crystal & symmetry & case & method & remark & net spin moment of the cell [μB] & largest spin moment on one atom [μB] \\
\hline
ZrTiO$_4$ (zirconium titanate) & Pmc2$_1$ & O-site N (NO) (next to 2 Zr), site fraction 1/16 & LDA+U & doubtful & 1 & 0.842 \\
AlGa$_2$Sc$_3$N$_6$ & Cm & neutral vacancy on the Sc sublattice (VSc) (site 1 of 3), calculated in a cell of 36 atoms & DFT-PBE & - & 3 & 0.579 \\
Al$_2$ScN$_3$ & P$\bar{3}$m1 & N-site O (ON) (next to 1 Al and 4 Sc), site fraction 1/18 & HSE03 & doubtful & 0.000 & 0.000 \\
In4As3P & P-43m & neutral As interstitial, 32-atom cell & DFT-PBEsol & doubtful: the moment doesn't fit the electron count, so bands are partly filled on this k-mesh & 0.851 & 0.165 \\
Cs2AgAlCl6 & Fm-3m & Sn substituting for Al, 1 in 4 & r²SCAN+D3(BJ)-ATM & - & 0.998 & 0.208 \\
ScBi$_2$AlO$_6$ & R3, #146 & $\mathrm{Ge_{Bi}}$ center (site 1 of 2), 1 in 6 & r²SCAN+rVV10 & - & 1 & 0.176 \\
ferroelectric lithium tantalate & R3c & O-site N (NO), 4.17% N doping & DFT-PBE & - & 1 & 0.752 \\
PdCs$_2$F$_6$ & Fm$\bar{3}$m & Pd-site Au (AuPd), site fraction 1/4 & DFT-PBE & - & 1 & 0.394 \\
MgCdTe2 & R3m & V substituting for Cd, under +0.75% of biaxial strain in the (0001) plane ({111} on the underlying cubic axes), 14.3% V & WC & - & 3 & 2.401 \\
α-cristobalite SiO2 & P41212 & B substituting for Si, 12.5% B & DFT (LDA) & - & 1 & 0.187 \\
Hf2N2S & Immm & neutral N interstitial, 25-atom cell & DFT-PBEsol & - & 1 & 0.264 \\
SrIn2P2 & P63/mmc & neutral P vacancy, 30-atom cell & DFT-PBE & doubtful & 0.333 & 0.018 \\